[r2SCAN meta-GGA] Fe2Co13 in P-1: number of electrons in occupied 3d states per Fe atom = 6.7, centroid of the occupied Fe 3d PDOS (EF = 0) = -3.02 eV, number of electrons in occupied 3d states per Co atom = 7.8, centroid of the occupied Co 3d PDOS (EF = 0) = -2.88 eV